We ran PBE on baddeleyite-type hafnium oxide and found that its shortest distance from Hf to another atom is 2.044 Å.